Relaxed structures from a DFT study of SiH3F adsorbed on Ni/Si-terminated NiSi(010) (axes b < a < c)

They can include metastable forms and reference structures, such as a clean host or a free molecule. Learned potentials proposed many of the starting structures, and made any amorphous part.

A slab (FH3Ni40Si41), relaxed in rev-vdW-DF2 with the first 32 atoms held:
85
Lattice="11.2008 0 0 -5.6004 10.3126 0 0 0 22.5" pbc="T T F"
Ni 1.742 0.04 6
Ni 7.342 0.04 6
Si -0.473 0.931 6
Si 5.128 0.931 6
Ni 1.058 2.618 6
Ni 6.659 2.618 6
Si 3.273 3.509 6
Si 8.873 3.509 6
Ni 1.742 5.196 6
Ni 7.343 5.196 6
Si -0.473 6.087 6
Si 5.128 6.087 6
Ni 1.058 7.774 6
Ni 6.659 7.774 6
Si -2.328 8.666 6
Si 3.273 8.666 6
Si 2.328 1.647 7.682
Si 7.928 1.647 7.682
Ni -1.058 2.538 7.682
Ni 4.542 2.538 7.682
Si 0.473 4.225 7.682
Si 6.073 4.225 7.682
Ni -1.742 5.117 7.682
Ni 3.858 5.117 7.682
Si -3.273 6.803 7.682
Si 2.328 6.803 7.682
Ni -1.058 7.695 7.682
Ni 4.542 7.695 7.682
Si 0.473 9.382 7.682
Si 6.073 9.382 7.682
Ni -1.742 10.273 7.682
Ni 3.858 10.273 7.682
Ni 7.348 0.046 9.344
Si 8.84 3.529 9.326
Si -0.44 6.077 9.321
Ni 1.071 7.786 9.338
Si -2.356 8.693 9.328
Ni 1.743 0.053 9.354
Si -0.446 0.915 9.351
Si 5.122 0.94 9.36
Ni 1.066 2.623 9.377
Ni 6.646 2.629 9.355
Si 3.268 3.506 9.36
Ni 1.754 5.202 9.353
Ni 7.331 5.225 9.379
Si 5.129 6.118 9.356
Ni 6.655 7.8 9.353
Si 3.278 8.662 9.357
Ni -1.051 7.699 10.902
Si 7.947 1.629 11.023
Ni -1.071 2.559 10.957
Si 0.451 4.245 11.029
Si 6.06 4.197 11.037
Ni -1.73 5.146 11
Ni 3.862 5.138 11.021
Si 0.479 9.383 11.018
Ni 3.88 10.257 11.017
Si 2.309 1.589 11.091
Ni 4.508 2.539 11.059
Si 2.302 6.804 11.054
Si -3.272 6.858 11.069
Ni 4.529 7.698 11.087
Si 6.115 9.334 11.101
Ni -1.734 10.275 11.058
Ni 7.369 5.223 12.539
Ni 7.345 0.078 12.579
Si -0.446 0.958 12.59
Ni 6.692 2.644 12.572
Ni 1.02 2.659 12.56
Si 3.15 3.525 12.643
Si 8.823 3.482 12.635
Ni 1.69 5.249 12.595
Si 5.257 6.048 12.618
Ni 0.997 7.822 12.59
Si 5.23 0.915 12.67
Si -0.462 6.085 12.679
Si -2.218 8.6 12.665
Si 3.142 8.637 12.675
Ni 1.706 0.004 12.792
Ni 6.75 7.802 12.831
H 2.051 0.369 14.311
H 6.327 7.672 14.369
Si -4.282 9.195 14.741
F 5.599 9.727 15.521
H -3.287 8.82 15.779

A slab (FH3Ni40Si41), relaxed in rev-vdW-DF2 with the first 32 atoms held:
85
Lattice="11.2008 0 0 -5.6004 10.3126 0 0 0 22.5" pbc="T T F"
Ni 1.742 0.04 6
Ni 7.342 0.04 6
Si -0.473 0.931 6
Si 5.128 0.931 6
Ni 1.058 2.618 6
Ni 6.659 2.618 6
Si 3.273 3.509 6
Si 8.873 3.509 6
Ni 1.742 5.196 6
Ni 7.343 5.196 6
Si -0.473 6.087 6
Si 5.128 6.087 6
Ni 1.058 7.774 6
Ni 6.659 7.774 6
Si -2.328 8.666 6
Si 3.273 8.666 6
Si 2.328 1.647 7.682
Si 7.928 1.647 7.682
Ni -1.058 2.538 7.682
Ni 4.542 2.538 7.682
Si 0.473 4.225 7.682
Si 6.073 4.225 7.682
Ni -1.742 5.117 7.682
Ni 3.858 5.117 7.682
Si -3.273 6.803 7.682
Si 2.328 6.803 7.682
Ni -1.058 7.695 7.682
Ni 4.542 7.695 7.682
Si 0.473 9.382 7.682
Si 6.073 9.382 7.682
Ni -1.742 10.273 7.682
Ni 3.858 10.273 7.682
Si 5.16 0.92 9.32
Ni 6.671 2.629 9.338
Si 3.245 3.537 9.328
Ni 7.348 5.203 9.344
Si -2.361 8.686 9.326
Ni 7.354 0.046 9.353
Ni 1.731 0.069 9.379
Si -0.472 0.962 9.355
Ni 1.055 2.644 9.353
Si 8.878 3.506 9.357
Ni 1.743 5.209 9.354
Si -0.446 6.071 9.351
Si 5.122 6.096 9.36
Ni 1.065 7.779 9.378
Ni 6.646 7.785 9.355
Si 3.268 8.662 9.36
Ni 4.55 2.542 10.9
Si 6.079 4.227 11.017
Ni -1.72 5.101 11.018
Si -3.254 6.786 11.023
Ni -1.071 7.716 10.958
Si 0.451 9.401 11.03
Si 6.058 9.354 11.036
Ni -1.729 10.302 11.001
Ni 3.862 10.294 11.02
Si 7.903 1.648 11.053
Si 2.328 1.701 11.069
Ni -1.072 2.542 11.087
Si 0.515 4.177 11.101
Ni 3.866 5.119 11.059
Si 2.308 6.745 11.091
Ni 4.507 7.696 11.059
Ni 1.768 0.066 12.538
Ni 7.29 0.094 12.595
Si -0.345 0.891 12.621
Ni 6.597 2.667 12.589
Ni 7.344 5.234 12.579
Si -0.442 6.114 12.589
Ni 1.021 7.817 12.56
Ni 6.692 7.801 12.571
Si -2.378 8.638 12.635
Si 3.151 8.682 12.644
Si 5.137 0.931 12.681
Si 3.383 3.44 12.662
Si 8.742 3.481 12.675
Si 5.229 6.072 12.67
Ni 1.152 2.643 12.833
Ni 1.705 5.158 12.793
H 2.058 5.52 14.31
H 0.722 2.512 14.371
Si 1.319 4.036 14.741
F 0.002 4.57 15.522
H 2.315 3.652 15.774

A slab (FH3Ni40Si41), relaxed in rev-vdW-DF2 with the first 32 atoms held:
85
Lattice="11.2008 0 0 -5.6004 10.3126 0 0 0 22.5" pbc="T T F"
Ni 1.742 0.04 6
Ni 7.342 0.04 6
Si -0.473 0.931 6
Si 5.128 0.931 6
Ni 1.058 2.618 6
Ni 6.659 2.618 6
Si 3.273 3.509 6
Si 8.873 3.509 6
Ni 1.742 5.196 6
Ni 7.343 5.196 6
Si -0.473 6.087 6
Si 5.128 6.087 6
Ni 1.058 7.774 6
Ni 6.659 7.774 6
Si -2.328 8.666 6
Si 3.273 8.666 6
Si 2.328 1.647 7.682
Si 7.928 1.647 7.682
Ni -1.058 2.538 7.682
Ni 4.542 2.538 7.682
Si 0.473 4.225 7.682
Si 6.073 4.225 7.682
Ni -1.742 5.117 7.682
Ni 3.858 5.117 7.682
Si -3.273 6.803 7.682
Si 2.328 6.803 7.682
Ni -1.058 7.695 7.682
Ni 4.542 7.695 7.682
Si 0.473 9.382 7.682
Si 6.073 9.382 7.682
Ni -1.742 10.273 7.682
Ni 3.858 10.273 7.682
Ni 7.334 0.046 9.336
Si -0.443 0.958 9.329
Ni 6.658 2.629 9.343
Si 3.248 3.498 9.348
Si 5.161 6.108 9.33
Si 3.245 8.653 9.325
Ni 1.75 0.061 9.353
Si 5.131 0.925 9.352
Ni 1.06 2.634 9.356
Si 8.882 3.518 9.359
Ni 1.739 5.199 9.372
Ni 7.357 5.204 9.356
Si -0.463 6.085 9.355
Ni 1.051 7.783 9.355
Ni 6.672 7.806 9.38
Si -2.326 8.694 9.354
Ni 3.851 10.278 10.905
Si 7.918 1.647 11.02
Ni 4.524 2.522 11
Si 6.053 4.208 11.022
Ni 3.872 5.137 10.964
Si -3.259 6.775 11.038
Si 2.344 6.817 11.036
Ni -1.061 7.711 11.018
Ni 4.527 7.719 11.009
Si 2.292 1.603 11.1
Ni -1.066 2.542 11.059
Si 0.494 4.173 11.086
Ni -1.704 5.124 11.055
Si 0.496 9.384 11.051
Si 6.076 9.428 11.068
Ni -1.725 10.279 11.079
Ni 6.633 7.8 12.544
Ni 7.396 0.086 12.591
Si 10.642 0.865 12.636
Ni 6.654 2.659 12.581
Si 3.259 3.525 12.609
Ni 1.779 5.227 12.565
Ni 7.306 5.223 12.571
Si -0.351 6.101 12.646
Si 5.175 6.059 12.639
Ni 1.101 7.831 12.594
Si -2.459 8.627 12.61
Si 5.248 0.909 12.674
Si 8.768 3.5 12.665
Si 3.251 8.658 12.686
Ni 1.651 0.072 12.835
Ni 1.082 2.581 12.787
H 2.192 0.002 14.342
H 0.773 2.955 14.317
Si 1.592 1.516 14.733
H 2.764 2.021 15.5
F 0.492 1.033 15.818

A slab (FH3Ni40Si41), relaxed in rev-vdW-DF2 with the first 32 atoms held:
85
Lattice="11.2008 0 0 -5.6004 10.3126 0 0 0 22.5" pbc="T T F"
Ni 1.742 0.04 6
Ni 7.342 0.04 6
Si -0.473 0.931 6
Si 5.128 0.931 6
Ni 1.058 2.618 6
Ni 6.659 2.618 6
Si 3.273 3.509 6
Si 8.873 3.509 6
Ni 1.742 5.196 6
Ni 7.343 5.196 6
Si -0.473 6.087 6
Si 5.128 6.087 6
Ni 1.058 7.774 6
Ni 6.659 7.774 6
Si -2.328 8.666 6
Si 3.273 8.666 6
Si 2.328 1.647 7.682
Si 7.928 1.647 7.682
Ni -1.058 2.538 7.682
Ni 4.542 2.538 7.682
Si 0.473 4.225 7.682
Si 6.073 4.225 7.682
Ni -1.742 5.117 7.682
Ni 3.858 5.117 7.682
Si -3.273 6.803 7.682
Si 2.328 6.803 7.682
Ni -1.058 7.695 7.682
Ni 4.542 7.695 7.682
Si 0.473 9.382 7.682
Si 6.073 9.382 7.682
Ni -1.742 10.273 7.682
Ni 3.858 10.273 7.682
Si -0.44 0.919 9.321
Ni 1.07 2.628 9.338
Si 8.846 3.538 9.329
Ni 1.746 5.204 9.341
Si 5.16 6.075 9.343
Si 3.241 8.685 9.328
Ni 1.754 0.045 9.357
Ni 7.33 0.067 9.381
Si 5.128 0.959 9.357
Ni 6.655 2.643 9.355
Si 3.272 3.502 9.351
Ni 7.346 5.21 9.354
Si -0.479 6.097 9.36
Ni 1.045 7.787 9.355
Ni 6.668 7.781 9.374
Si -2.329 8.664 9.362
Ni -1.048 2.544 10.9
Si 0.485 4.229 11.018
Ni 3.877 5.103 10.991
Si 2.346 6.785 11.02
Ni 4.529 7.708 10.957
Si 0.459 9.35 11.04
Si 6.051 9.394 11.033
Ni -1.737 10.293 11.03
Ni 3.873 10.302 11.003
Si 2.306 1.652 11.055
Si 7.926 1.698 11.068
Ni 4.529 2.543 11.078
Si 6.109 4.184 11.098
Ni -1.731 5.124 11.063
Si -3.298 6.745 11.091
Ni -1.095 7.695 11.066
Ni 7.373 0.065 12.539
Ni 1.69 0.095 12.593
Si 5.268 0.899 12.609
Ni 1.005 2.671 12.589
Si 8.966 3.443 12.639
Ni 1.752 5.236 12.582
Si 5.125 6.098 12.616
Ni 1.098 7.801 12.573
Ni 6.607 7.803 12.563
Si 3.229 8.634 12.636
Si -2.465 8.674 12.641
Si -0.458 0.936 12.677
Si 3.157 3.486 12.68
Si -0.364 6.075 12.672
Ni 6.751 2.654 12.838
Ni 7.307 5.153 12.789
H 6.226 2.565 14.348
H 7.617 5.537 14.318
Si 6.807 4.092 14.736
H 5.631 4.585 15.504
F 7.913 3.618 15.819

A slab (FH3Ni40Si41), relaxed in rev-vdW-DF2 with the first 32 atoms held:
85
Lattice="11.2008 0 0 -5.6004 10.3126 0 0 0 22.5" pbc="T T F"
Ni 1.742 0.04 6
Ni 7.342 0.04 6
Si -0.473 0.931 6
Si 5.128 0.931 6
Ni 1.058 2.618 6
Ni 6.659 2.618 6
Si 3.273 3.509 6
Si 8.873 3.509 6
Ni 1.742 5.196 6
Ni 7.343 5.196 6
Si -0.473 6.087 6
Si 5.128 6.087 6
Ni 1.058 7.774 6
Ni 6.659 7.774 6
Si -2.328 8.666 6
Si 3.273 8.666 6
Si 2.328 1.647 7.682
Si 7.928 1.647 7.682
Ni -1.058 2.538 7.682
Ni 4.542 2.538 7.682
Si 0.473 4.225 7.682
Si 6.073 4.225 7.682
Ni -1.742 5.117 7.682
Ni 3.858 5.117 7.682
Si -3.273 6.803 7.682
Si 2.328 6.803 7.682
Ni -1.058 7.695 7.682
Ni 4.542 7.695 7.682
Si 0.473 9.382 7.682
Si 6.073 9.382 7.682
Ni -1.742 10.273 7.682
Ni 3.858 10.273 7.682
Ni 7.367 0.044 9.348
Ni 1.738 0.051 9.337
Si -0.467 0.95 9.342
Si 5.172 0.924 9.309
Ni 6.662 2.634 9.341
Si 3.257 3.537 9.337
Si 8.858 3.513 9.347
Si -0.432 6.083 9.338
Si -2.352 8.677 9.32
Ni 1.054 2.646 9.362
Ni 1.756 5.214 9.355
Ni 7.318 5.21 9.398
Si 5.101 6.099 9.371
Ni 1.082 7.78 9.379
Ni 6.641 7.782 9.377
Si 3.282 8.651 9.375
Ni 4.538 2.523 10.934
Ni -1.04 7.724 10.948
Si 2.341 1.623 10.991
Si 7.922 1.648 11.043
Ni -1.079 2.547 11.036
Si 6.04 4.2 11.05
Ni -1.716 5.115 10.989
Si -3.199 6.836 11.01
Si 0.477 9.411 11.025
Si 6.054 9.389 11.033
Ni -1.707 10.287 10.966
Ni 3.869 10.296 11.017
Si 0.48 4.241 11.075
Ni 3.856 5.102 11.095
Si 2.308 6.744 11.118
Ni 4.504 7.697 11.112
Ni 1.077 2.615 12.538
Ni 7.382 5.245 12.498
Ni 6.763 7.86 12.544
Ni 1.772 0.07 12.555
Ni 7.288 0.11 12.602
Ni 6.632 2.648 12.587
Si 3.237 3.337 12.649
Si -0.439 6.104 12.615
Si 5.303 6.145 12.634
Ni 1.018 7.831 12.572
Si -0.382 0.896 12.664
Si 5.128 0.924 12.689
Si 8.777 3.481 12.666
Si -2.301 8.687 12.668
Si 3.15 8.721 12.655
Ni 1.747 5.159 12.824
H 4.522 6.086 14.076
H 1.398 4.928 14.336
Si 3.009 5.526 14.605
H 3.608 4.46 15.463
F 2.732 6.786 15.581
